Calculated properties

compound	symmetry	case	functional	remark	result	observed
ordered Ba0.25Sr0.75Pb	Cm	-	DFT-PBE	-	volume per atom 38.7 A^3/atom	-
Li2PtC2	P-3m1	-	LAK	-	calculated lowest direct bandgap 0.450 eV	-
ordered Sr0.5Ca0.5Te	P4/mmm	-	PBEsol+D3	-	incompressibility 45 GPa	-
HfZrGe2O8	I-4	-	MACE-MPA-0+D3(BJ) (machine-learned potential)	without LO-TO splitting	highest Γ-point phonon frequency 743 1/cm	-
skutterudite CoSb3	-	-	DFT-HSE06	-	calculated lowest direct bandgap 0.738 eV	band gap 0.23 eV (skutterudite)
μ-Nb7Co6	-	(0001)-plane biaxial strain: -1%	PET-MAD-S 1.6 (machine-learned potential)	-	volume per atom 14.1 A^3/atom	-
HfSi3C4	P3m1	at 3 GPa	GFN1-xTB (tight binding)	doubtful	hole effective mass (harmonic mean over directions) 2.436 m₀	-
Sr2HfZrO6	P4/mmm	at 20 GPa	WC	-	calculated bandgap 3.58 eV	-